DFT results

## w-AlN, Zr_Al–Zn_Al complex, charge -1, spin 1/2, about Cs symmetry, nucleus: Zn with 4 N at 1.99 to 2.06 Å, part of the defect, 2.87 Å from the atom with the most spin
HSE06 results
remark: the isotropic part lacks core polarization
smallest-magnitude principal value of the ⁶⁷Zn hyperfine tensor: -0.22 MHz
intermediate-magnitude principal value of the ⁶⁷Zn hyperfine tensor: -0.51 MHz
zinc-67 hyperfine interaction along the principal axis of strongest coupling: -2.79 MHz

## wurtzite ZnO in P63mc, Ga on Zn's site next to N on O's site, charge +1, spin 1/2, about Cs symmetry, nucleus: Zn with 3 O at 1.96 to 1.99 Å and 1 N at 2.00 Å, 2.0 Å from the atom with the most spin, mean of 2 alike
HSE06 results
remark: the isotropic part lacks core polarization
smallest-magnitude principal value of the ⁶⁷Zn hyperfine tensor: -10.2 MHz
intermediate-magnitude principal value of the ⁶⁷Zn hyperfine tensor: -15.9 MHz
zinc-67 hyperfine interaction along the principal axis of strongest coupling: -21.4 MHz